Calculated properties

Within EV93, Y2Mn3FeSi4 (P-4m2) (+4.5% shear strain between [001] and [110]) is found to have an average DOS within approximately ±0.2 eV of the Fermi level of 0.516 states/eV per atom, a spin polarization near the Fermi level of -17.22 % and a max. atomic spin moment m_s of 2.125 μ_B.